First-principles data

With DFT-PBEsol, we obtain for the (10-10) ZrRuAl surface (space group No. 189) (8.4 Å film) (remark: doubtful) a DOS within ~0.2 eV of EF of 0.522 states/eV per atom.